Computed values

Q: What does PBE0-D3(BJ)//ωB97X-D3(BJ) give for gaseous GeF(OH)2 (name: fluorodihydroxogermanium) (remark: not checked against measurements)?
A: The vertical ionization energy is 9.67 eV, the ionization energy (adiabatic) is 8.45 eV, the vertical electron affinity EA_v is 1.86 eV, the AEA is 2.76 eV and the vertical detachment energy (VDE) of the anion is 3.53 eV.

Q: What does ωB97M-V//ωB97X-D3(BJ) give for gaseous Rh(NH2)(chd) (name: amido(1,3-cyclohexadiene)rhodium) (remark: not checked against measurements)?
A: The vertical ionization energy is 7.46 eV, the ionization energy (adiabatic) is 7.04 eV, the AEA is 0.37 eV and the vertical detachment energy (VDE) of the anion is 0.76 eV.

Task: estimate the PBE0-D3(BJ)//ωB97X-D3(BJ) result for gaseous Sn(SiMe3)Cl3 (name: trichloro(trimethylsilyl)tin) (remark: not checked against measurements).
Answer: vertical ionization energy 9.57 eV, ionization energy (adiabatic) 8.90 eV, AEA 1.61 eV and vertical detachment energy (VDE) of the anion 3.12 eV

Q: What does PBE0-D3(BJ)//ωB97X-D3(BJ) give for gaseous CFCl (name: chlorofluoromethylene)?
A: The vertical ionization energy is 10.78 eV and the ionization energy (adiabatic) is 9.90 eV.

Task: estimate the ωB97M-V//ωB97X-D3(BJ) result for gaseous Ni(CO)2(CNMe) (name: dicarbonyl(methyl isocyanide)nickel) (remark: not checked against measurements; the double hybrid and the other functionals disagree).
Answer: vertical ionization energy 7.12 eV and ionization energy (adiabatic) 6.52 eV

Q: What does CCSD(T)//ωB97X-D3(BJ) give for gaseous EtSH (name: ethanethiol)?
A: The vertical ionization energy is 9.32 eV and the ionization energy (adiabatic) is 9.24 eV.

Task: estimate the B2GP-PLYP-D3(BJ)//ωB97X-D3(BJ) result for gaseous GaH2(NEt2) (name: (diethylamido)dihydridogallium).
Answer: vertical ionization energy 8.16 eV

Q: What does CCSD(T)//ωB97X-D3(BJ) give for gaseous SeMeCl (name: chloro(methyl)selenium) (remark: not checked against measurements)?
A: The vertical ionization energy is 8.90 eV, the ionization energy (adiabatic) is 8.83 eV, the AEA is 1.39 eV and the vertical detachment energy (VDE) of the anion is 2.72 eV.

Task: estimate the B2GP-PLYP-D3(BJ)//ωB97X-D3(BJ) result for gaseous V(O)H2 (name: dihydridooxovanadium) (remark: not checked against measurements).
Answer: vertical ionization energy 8.97 eV, ionization energy (adiabatic, cation rearranged) 7.35 eV, vertical electron affinity EA_v 0.80 eV, AEA 1.73 eV and vertical detachment energy (VDE) of the anion 1.97 eV

Q: What does B2GP-PLYP-D3(BJ)//ωB97X-D3(BJ) give for gaseous LaI2 (name: lanthanum diiodide)?
A: The vertical ionization energy is 5.87 eV.

Task: estimate the CCSD(T)//ωB97X-D3(BJ) result for gaseous AlH(NH3) (name: amminehydridoaluminium) (remark: not checked against measurements).
Answer: vertical ionization energy 6.90 eV and ionization energy (adiabatic) 6.59 eV

Task: estimate the r²SCAN-D4//ωB97X-D3(BJ) result for gaseous LaH(NHMe)2 (name: hydridobis(methylamido)lanthanum) (remark: not checked against measurements).
Answer: vertical ionization energy 7.31 eV, ionization energy (adiabatic, cation rearranged) 5.85 eV, vertical electron affinity EA_v 0.32 eV, AEA 0.43 eV and vertical detachment energy (VDE) of the anion 0.50 eV

Task: estimate the B2GP-PLYP-D3(BJ)//ωB97X-D3(BJ) result for gaseous Y(tBu)Cl2 (name: (tert-butyl)dichloroyttrium) (remark: not checked against measurements).
Answer: vertical ionization energy 8.01 eV, ionization energy (adiabatic) 7.26 eV, vertical electron affinity EA_v 0.71 eV, AEA 1.11 eV and vertical detachment energy (VDE) of the anion 1.24 eV

Task: estimate the r²SCAN-D4//ωB97X-D3(BJ) result for gaseous Ga(NEt2) (name: (diethylamido)gallium) (remark: this method's mean absolute error is over its lab check's limit).
Answer: vertical ionization energy 7.63 eV

Q: What does r²SCAN-D4//ωB97X-D3(BJ) give for gaseous IrH(chd) (name: (1,3-cyclohexadiene)hydridoiridium) (remark: not checked against measurements)?
A: The vertical ionization energy is 7.58 eV, the ionization energy (adiabatic) is 7.48 eV, the vertical electron affinity EA_v is 0.36 eV, the AEA is 0.60 eV and the vertical detachment energy (VDE) of the anion is 0.68 eV.

Task: estimate the B2GP-PLYP-D3(BJ)//ωB97X-D3(BJ) result for gaseous TaBr (name: tantalum monobromide) (remark: not checked against measurements; includes a large, rough spin-orbit shift; a ground state's spin is unsure; spin-contaminated).
Answer: vertical ionization energy 7.36 eV and ionization energy (adiabatic) 7.30 eV

Q: What does PBE0-D3(BJ)//ωB97X-D3(BJ) give for gaseous CClBrI (name: bromochloroiodomethyl radical) (remark: not checked against measurements)?
A: The vertical ionization energy is 8.00 eV, the vertical electron affinity EA_v is 0.96 eV, the AEA is 2.12 eV and the vertical detachment energy (VDE) of the anion is 3.06 eV.

Task: estimate the r²SCAN-D4//ωB97X-D3(BJ) result for gaseous ZnH(tBu) (name: (tert-butyl)hydridozinc) (remark: not checked against measurements).
Answer: vertical ionization energy 8.40 eV and ionization energy (adiabatic) 7.76 eV

Q: What does r²SCAN-D4//ωB97X-D3(BJ) give for gaseous Mo(NtBu)2(NH2)2 (name: diamidobis(tert-butylimido)molybdenum) (remark: not checked against measurements)?
A: The vertical ionization energy is 7.49 eV, the ionization energy (adiabatic) is 7.08 eV, the AEA is 0.26 eV and the vertical detachment energy (VDE) of the anion is 1.40 eV.

Task: estimate the PBE0-D3(BJ)//ωB97X-D3(BJ) result for gaseous Co(EtCp) (name: (ethylcyclopentadienyl)cobalt).
Answer: vertical ionization energy 6.41 eV and ionization energy (adiabatic) 6.40 eV

Task: estimate the ωB97M-V//ωB97X-D3(BJ) result for gaseous TaCl3(OiPr) (name: trichloro(isopropoxo)tantalum) (remark: not checked against measurements).
Answer: vertical ionization energy 7.20 eV, ionization energy (adiabatic) 6.34 eV and vertical electron affinity EA_v 0.83 eV

Task: estimate the ωB97M-V//ωB97X-D3(BJ) result for gaseous PH3 (name: phosphine).
Answer: vertical ionization energy 10.55 eV

Q: What does r²SCAN-D4//ωB97X-D3(BJ) give for gaseous O3 (name: ozone) (remark: this method's mean absolute error is over its lab check's limit)?
A: The vertical ionization energy is 12.56 eV and the AEA is 2.34 eV.

Q: What does ωB97M-V//ωB97X-D3(BJ) give for gaseous TiBr3 (name: titanium tribromide) (remark: unsure, as CCSD(T) disagrees)?
A: The vertical ionization energy is 9.18 eV.

Q: What does ωB97M-V//ωB97X-D3(BJ) give for gaseous SiHFI (name: fluoroiodosilyl radical) (remark: not checked against measurements)?
A: The vertical ionization energy is 8.65 eV, the vertical electron affinity EA_v is 1.59 eV, the AEA is 2.48 eV and the vertical detachment energy (VDE) of the anion is 3.03 eV.

Q: What does B2GP-PLYP-D3(BJ)//ωB97X-D3(BJ) give for gaseous SiMe2(OEt)2 (name: diethoxydimethylsilane) (remark: not checked against measurements)?
A: The vertical ionization energy is 10.10 eV and the ionization energy (adiabatic) is 9.09 eV.

Task: estimate the r²SCAN-D4//ωB97X-D3(BJ) result for gaseous SiBrI (name: bromoiodosilylene) (remark: this method's mean absolute error is over its lab check's limit).
Answer: vertical ionization energy 9.01 eV

Q: What does PBE0-D3(BJ)//ωB97X-D3(BJ) give for gaseous SiF(NCO) (name: fluoro(isocyanato)silicon) (remark: not checked against measurements)?
A: The vertical ionization energy is 10.11 eV, the ionization energy (adiabatic) is 9.66 eV, the vertical electron affinity EA_v is 0.71 eV, the AEA is 0.92 eV and the vertical detachment energy (VDE) of the anion is 1.16 eV.

Q: What does ωB97M-V//ωB97X-D3(BJ) give for gaseous HfCp(NMe2)2 (name: (cyclopentadienyl)bis(dimethylamido)hafnium) (remark: not checked against measurements)?
A: The vertical ionization energy is 5.42 eV and the ionization energy (adiabatic) is 5.22 eV.

Q: What does PBE0-D3(BJ)//ωB97X-D3(BJ) give for gaseous Me2NNH2 (name: 1,1-dimethylhydrazine)?
A: The vertical ionization energy is 8.64 eV and the ionization energy (adiabatic) is 7.02 eV.

Q: What does B2GP-PLYP-D3(BJ)//ωB97X-D3(BJ) give for gaseous (SiMe2OMe)2O (name: 1,3-dimethoxytetramethyldisiloxane)?
A: The vertical ionization energy is 10.13 eV.

Q: What does ωB97M-V//ωB97X-D3(BJ) give for gaseous Cu(OH)(Me-amd) (name: (N,N'-dimethylacetamidinato)(hydroxo)copper) (remark: not checked against measurements)?
A: The vertical ionization energy is 7.71 eV and the vertical detachment energy of the rearranged negative ion is 2.92 eV.